Compound	Space group	Theory	Computed band gap [eV]
C17H20O2	P-1, no. 2	HSE06	3.80